Ta2Si (I4/mcm); r2SCAN with the RPA's correction; RPA-corrected average energy of a set of vacancies: 2.84 eV
ScSn3 intermetallic (Cmcm, orthorhombic); r²SCAN; crystallographic density D_x: 6.74 g cm⁻³; decomposition energy ΔE_d (compound minus competing phases): 27 meV atom⁻¹; atomisation energy per atom: 3.78 eV/atom; DOS at the Fermi level: 0.37 per eV per atom
HoNi4In6 intermetallic (I-42m, tetragonal); r²SCAN; shear modulus G: 57 GPa; elastic modulus: 143 GPa
LiNi3Si (Cmcm); r²SCAN; elongation of the Wulff shape: 1; ECS flatness: 1.02; mean specific surface energy of the Wulff polyhedron: 1.64 J/m2; formation energy of a 5 nm nanoparticle: -0.224 eV/atom; sphericity of the Wulff shape: 0.94
ordered Mg0.5Cd0.5Po (R3m, rhombohedral); r²SCAN; crystallographic density D_x: 6.13 g cm⁻³; decomposition energy ΔE_d (compound minus competing phases): 4 meV atom⁻¹; atomisation energy per atom: 2.35 eV/atom
calcium gallium nitride CaGaN (P4/nmm, tetragonal); PBEsol; formation energy from the elements: -0.80 eV/atom
lithium lead iodide LiPbI3 (P21/m, monoclinic), (001) slab; r²SCAN; γ_surf: 0.05 J/m2
copper iron oxide CuFeO3 (R-3, rhombohedral); r2SCAN+U+rVV10; computed lowest direct bandgap: 0.80 eV